Computed values

2-atom Sb cluster on the hydroxylated m-HfO2 (-111) surface, with terminal and bridging OH coverages of 2.3 and 2.3 nm⁻², lowest in energy among the heaped or upright isomers | r2SCAN+rVV10 | shortest Sb-Sb distance within the cluster 2.53 Å | shortest distance to a surface O atom 2.28 Å | net Bader charge on the cluster 0.04 e | net Hirshfeld spin moment on the cluster 0.0 μB | adhesion energy against the free cluster frozen in this shape (positive if bound) 0.61 eV